Calculated properties

* the reaction CH3CH(CH3)OH* → CH3C(CH3)OH* + H* on Rh(111) precovered with 1.9 acac per nm², 1.57 nm² cell, acac: acetylacetonate: harmonic transition-state theory on r²SCAN+rVV10//rev-vdW-DF2 (remark: the same calculation in rev-vdW-DF2 missed its lab check on clean surfaces' barriers; the barrier may be too high, as the path starts above the reactants' lowest state; the slab's lower magnetic state isn't used; may be too fast, as any rise to the separated fragments isn't counted) log10 of the forward rate constant in s⁻¹ (200 °C) 1.9, log10 of the forward rate constant in s⁻¹ (300 °C) 3.9, log10 of the forward rate constant in s⁻¹ (400 °C) 5.2
* near-interface Si dangling bond (back-bonds to 2 Si, 1 O) with its Si replaced by Sb, Al$_{2}$O$_{3}$ on Si(001), 0.6 Å into the Si from interface 2, the lower (001) face of Si against Al2O3: TASK (remark: one site in one model; one charge is only metastable; the same calculation in HSE06 missed its lab check) transition level above valence band of Si (0/-1) -0.28 eV
* free-standing Hf$_{0.5}$Zr$_{0.5}$O$_{2}$ slab (parent phase: polar orthorhombic Pca21, orientation: (111), cation layers: 5), polar axis c, Hf and Zr in alternate planes, with 1 × (O replaced by N on the positive face and H⁺ added on the negative face) per 45 Å² cell: PBEsol on r²SCAN+rVV10 geometries (remark: not checked against measurements) energy change from the bare film (per pair of charges put on the faces, taking up NH3 and giving off H2O, negative if favorable) 0.439 eV
* cubic boron nitride, Sb$_{\mathrm{i}}$ migration, path: the lowest for long-range travel, charge -1: HSE06 (remark: a rival form or path lies close; not checked against measurements) migration volume (positive if pressure raises the barrier) 5.5 Å³, slope of the migration barrier with tensile biaxial strain in the (001) plane (minimum over orientations) -446 meV/%, slope of the migration barrier with tensile biaxial strain in the (001) plane (maximum over orientations) 1 meV/%, slope of the migration barrier with tensile strain under uniaxial stress along [110] (minimum over orientations) -255 meV/%, slope of the migration barrier with tensile strain under uniaxial stress along [110] (maximum over orientations) 102 meV/%
* Rh(CH$_{2}$CHCH$_{2}$)(CH$_{2}$CHCH) on Al/Rh-terminated RhAl(110) with 11.9 preadsorbed Al atoms/nm², 1.01 nm² cell: optB88-vdW//rev-vdW-DF2 (remark: the same calculation in rev-vdW-DF2 missed its lab check on clean surfaces) formation energy (against Rh(s), CH4(g) and H2(g)) 4.65 eV, change in adsorption energy from the clean surface (positive if weaker) -0.39 eV
* zinc-blende aluminium phosphide in F$\bar{4}$3m, no. 216, erbium substitutional on aluminum: r²SCAN with HSE06 band edges (remark: a further charge may be stable) only stable charge 0.00 e
* product complex of the gas-phase abstraction Rh(EtCp)(CO)2 + O → Rh(cyclo[C(CH2CH2)CHCHCHCH])(CO)2 + OH, triplet: PW6B95-D3(BJ)//ωB97X-D3(BJ) (remark: not checked against measurements) enthalpy at 298 K relative to the separated reactants -76.8 kJ/mol
* m-HfO$_{2}$($\bar{1}$11) fluorinated to 18.3 F per nm², ligand transfer F* + CF3COOH → CF3COO* + HF, which hands CF3COO to a top Hf atom (originally bonded to 5 F and 3 O), 1.31 nm² cell: r²SCAN+rVV10 (remark: the starting site has a lower form; the surface is metastable, as it has a lower form) zero-point correction to the adsorption energy before reaction 0.05 eV
* short-circuited Ta(110)/wurtzite ZnO(0001)/Ta(110) capacitor, 8 cation planes thick, bcc Ta strained to fit the film, single domain: PBEsol on r²SCAN+rVV10 geometries (remark: the same calculation in HSE06 missed its lab check; an electrode reconstructed; an interface reacted; a band edge is near the Fermi level in r2SCAN+rVV10, so carriers may spill into the film) electron barrier (interface that the polarization points away from) -1.06 eV, electron barrier (interface that the polarization points toward) -0.54 eV, hole barrier (interface that the polarization points away from) 1.76 eV, hole barrier (interface that the polarization points toward) 1.24 eV
* amorphous indium gallium zinc oxide with an atomic ratio of In:Ga:Zn = 10:1:1, In atom (bonded to 6 O; 3.99 Å from the defect) at interstitial H (charge -1; as H on metal; nearest metals In at 1.9 Å, In at 2.2 Å, Ga at 2.9 Å, Zn at 2.9 Å and In at 3.1 Å): HSE06 on r²SCAN geometries (remark: such values missed their lab check, which had only other elements; a learned potential made the glass; usually not the lowest form at this charge) quadrupole coupling C_Q of ¹¹⁵In -165 MHz
* IGZO in P2/m, no. 10, cobalt substitutional on gallium, Ga and Zn ordered in rows, charge -1, spin 3/2, about Cs symmetry, nucleus: Zn with 4 O at 1.94 to 2.01 Å, 3.31 Å from the atom with the most spin, mean of 2 alike: PBEsol on HSE06 geometries (remark: the sign means little, as η is near 1) quadrupole coupling eQVzz/h of ⁶⁷Zn -7.42 MHz
* CHCCHCCF$_{2}$ on the θ-CuAl$_{2}$(101) surface terminated by Al and Cu: detailed balance with unit sticking on rev-vdW-DF2 (remark: this method missed its lab check on binding energies) log10 of the desorption rate constant in s⁻¹ (200 °C) -12.4, log10 of the desorption rate constant in s⁻¹ (300 °C) -6.7, log10 of the desorption rate constant in s⁻¹ (400 °C) -2.8
* bare (111)-oriented platinum surface, ordered monolayer of the phosphonic acid C12H27O3P (R-PO(OH)2 → RPO3* + H2, R = dodecyl): BEEF-vdW on rev-vdW-DF2 geometries (remark: this kind of calculation missed its lab check) packing density with the lowest energy per molecule (out of 3.75, 4.28 and 5) 3.75 molecules/nm²
* amorphous indium gallium zinc oxide with an atomic ratio of In:Ga:Zn = 2:1:3, Zn atom (bonded to 3 O; to 4 O without the defect; 2.39 Å from the defect) at an O vacancy (charge +2; the missing O was bonded to 1 Ga and 3 Zn; nearest metals Zn at 2.3 Å, Zn at 2.4 Å, Zn at 2.6 Å, Ga at 3.0 Å and Zn at 3.4 Å): HSE06 on r²SCAN geometries (remark: such values missed their lab check; a learned potential made the glass) quadrupole coupling C_Q of ⁶⁷Zn 53.4 MHz
* amorphous In-Ga-Zn oxide (In:Ga:Zn = 1:4:1), O atom (bonded to 1 In, 1 Ga and 1 Zn at 1.79 to 2.09 Å), defect-free, quenched sample 7: r²SCAN (remark: such values missed their lab check; a learned potential made the glass) quadrupole coupling C_Q of ¹⁷O -4.94 MHz, field-gradient asymmetry η 0.82
* La at the coincidence interface of Cu(111) with β-Si3N4(0001), one solute atom per 0.50 nm², matched at 9:1 surface cells, rotated by 0°, Si3N4 strained by -0.3% and -0.3%: r²SCAN (remark: this method missed its lab check; an idealized interface, with no sites tried inside the Si3N4; the conductor would break within itself first; the fracture surfaces are metastable) Rice-Wang change in the work of separation per solute atom (negative if embrittling) (solute on the Cu fracture surface) -1.20 eV, change in the work of separation per area (solute on the Cu fracture surface) -0.39 J/m²
* gaseous MnEt(CO)4, name: tetracarbonyl(ethyl)manganese: ωB97M-V//ωB97X-D3(BJ) Mn 3d share of the extra electron's orbital in the rearranged anion 46 %, C 2p share of the extra electron's orbital in the rearranged anion 28 %, O 2p share of the extra electron's orbital in the rearranged anion 13 %, C 2s share of the extra electron's orbital in the rearranged anion 5 %, share of the extra electron's orbital in the rearranged anion that lies outside the free atoms' occupied shells 5 %, root-mean-square radius of the extra electron's orbital in the rearranged anion 1.7 Å
* cubic yttrium(III) oxide in Ia$\bar{3}$, no. 206, tin substitutional on yttrium, on the Y site with 6 O neighbours at a mean 2.28 Å, net spin 0 μB at charge +1 and 1 μB at charge 0: HISS (remark: one charge is never the lowest (negative U); from an extrapolated curve; such barriers missed their lab check, and real ones can be far lower) classical capture barrier from the configuration-coordinate curves (electron capture at charge +1) 0.00 eV, Marcus capture barrier (electron capture at charge +1) 0.02 eV
* 0°-aligned MgCl$_{2}$-on-GaS heterobilayer with AbbA-BcA stacking order, sites lettered from the bottom, anions in capitals, strained to a common lattice: rev-vdW-DF2 (remark: not checked against measurements) valence band maximum relative to the vacuum above -6.294 eV, conduction band minimum relative to the vacuum above -3.901 eV
* Al(N,N'-dimethylacetamidinate)(CH$_{3}$) on Al-terminated NiAl(100), Me-amd: N,N'-dimethylacetamidinate: rev-vdW-DF2 work function change on adsorption (one adsorbate per 1.0 nm²) -0.49 eV, highest harmonic wavenumber of the adsorbate 2999 cm-1
* silicon-doped GaP (F-43m) with a dopant concentration of 7.7×10²⁰ atoms/cm³ (3.12% of the gallium replaced), periodic array of neutral dopants, at the undoped r2SCAN lattice, no spin-orbit coupling: HSE06 on r²SCAN geometries (remark: this method missed its lab check) theoretical change in the band gap (undoped host with as many electrons in jellium) -0.030 eV
* an extra Co atom in amorphous SiOₓ with x = 1.75, charge -1, Fermi level at mid-gap, mean over cells' lowest sites: r²SCAN (remark: not checked against measurements; the glass is a bond-switching model) solution energy (against bulk Co) 3.91 eV, solution energy (against a free Co atom) -0.71 eV
* F-terminated α-cristobalite SiO$_{2}$(101) (4.9 F nm⁻²), etch step (*O)2SiF2 + HF(g) + NH3(g) → (*O)SiF3 + *OH + NH3(g) (HF breaking the Si-O back bond, with NH3 as the proton's relay; once the site has reacted with 1 HF), 1.63 nm² cell: r²SCAN+rVV10 (remark: this method missed its lab check on barriers; a barrierless path may exist; a higher saddle may lie on the way; the saddle covers only a later part of the step) activation barrier (from the start of the path) 0.14 eV, transition-state energy (relative to the separated reactants) -1.20 eV, overall barrier (largest rise from any state to a later one, desorption included) 0.94 eV
* zircon-type hafnium orthosilicate, barium substitutional on silicon: HSE06 distance from the Ba atom to its nearest neighbour, O (charge -2) 2.26 Å, displacement of the Ba atom from the lattice site (charge -2) 0.78 Å
* sinoite (disilicon dinitride oxide), Mo$_{\mathrm{i}}$ migration, path: the lowest for long-range travel along one line, charge +2: PBEsol (remark: not checked against measurements) migration barrier 0.46 eV
* bare ZnO(10$\bar{1}$0) in the wurtzite structure, ordered monolayer of the alcohol C10H5F17O (R-OH → RO* + H*, R = 1H,1H,2H,2H-perfluorodecyl, H* on a surface anion), 1.99 molecules per nm², 1 per cell: BEEF-vdW on rev-vdW-DF2 geometries (remark: this kind of calculation missed its lab check; such changes were mostly too negative) change in work function on coating (the step in the vacuum level, with no band bending) -0.45 eV
* bare (111)-oriented nickel surface, ordered monolayer of the amine C18H39N (R-NH2 → RNH2*, R = octadecyl), 3.85 molecules per nm², 1 per cell: optB88-vdW on rev-vdW-DF2 geometries (remark: not checked against measurements; uncertain by about 0.2 μB) change in the ferromagnetic slab's spin moment on coating -0.2 μB per molecule
* a-In-Ga-O (cation ratio In:Ga = 3:1), O atom (bonded to 4 In; to 3 In and 1 Ga without the defect; 3.62 Å from the defect) at an O vacancy holding one H (charge +1; as H on metal; the missing O was bonded to 3 In; nearest metals In at 2.2 Å, In at 2.5 Å, In at 2.6 Å, In at 2.8 Å and Ga at 3.0 Å): r²SCAN (remark: such values missed their lab check; a learned potential made the glass) quadrupole coupling C_Q of ¹⁷O -2.21 MHz, field-gradient asymmetry η 0.06
* bixbyite indium sesquioxide, rhodium substitutional on indium, charge +2, spin 1, on the In site with 6 O at a mean 2.18 Å, about Ci symmetry: DD-PBE0 on HSE06 geometries net spin on all the In atoms 0.02 electrons, net spin on all the O atoms 0.80 electrons, net spin on all the Rh atoms 1.19 electrons
* hexagonal lanthanum(III) oxide, pair made of a zirconium substitutional on lanthanum and a silicon substitutional on lanthanum, charge +1, spin 1/2, about Cs symmetry, nucleus: Zr with 5 O at 2.04 to 2.45 Å and 1 Si at 3.09 Å, part of the defect and with the most spin: HSE06 (remark: hardly checked against measurements for such a metal; this charge is never the stable one; much of the isotropic part may be the PAW potential's error; the isotropic part is numerically unsure by about 3 MHz; the orbital term is left out, and may be large; the isotropic part lacks core polarization) isotropic ⁹¹Zr hyperfine coupling a -223 MHz
* Ge-doped BAs (F-43m, 3.12% of As sites substituted, 1.1×10²¹ cm⁻³), periodic array of neutral dopants, at the undoped r2SCAN lattice: r²SCAN (remark: not checked against measurements) mean linear lattice strain if the cell were freed -0.001 %, linear lattice strain per dopant density -0.01 Å³, theoretical change in the band gap from the dopants' lattice strain alone 0.000 eV
* the gas-phase protolysis TiH2I2 + H2 → TiH3I + HI: collision-limit rate theory on PBE0-D3(BJ)//ωB97X-D3(BJ) (remark: the same calculation in ωB97M-V missed its lab check on rates; no saddle was found, and the real rate may be far lower) log10 of an upper bound on the rate constant in cm³ molecule⁻¹ s⁻¹ (100 °C, high-pressure limit) -34.5, log10 of an upper bound on the rate constant in cm³ molecule⁻¹ s⁻¹ (200 °C, high-pressure limit) -28.9, log10 of an upper bound on the rate constant in cm³ molecule⁻¹ s⁻¹ (300 °C, high-pressure limit) -25.3, log10 of an upper bound on the rate constant in cm³ molecule⁻¹ s⁻¹ (400 °C, high-pressure limit) -22.7